Computed values

Formula, Symmetry, Case, measured, Method, Remark, Result
zinc telluride, P6422, "Sn_Zn center, 1 in every 12 substituted", undoped ZnTe (F-43m): band gap 2.26 eV (bulk), HSE06 hybrid DFT, -, calculated max. energy gap near EF 0.795 eV; calculated HOMO-LUMO energy gap ΔEHL 0.795 eV
AlCuW, P3112, -, -, PET-MAD-S 1.6 (machine-learned potential), without LO-TO splitting, maximum zone-center phonon frequency (no LO-TO splitting) 371 1/cm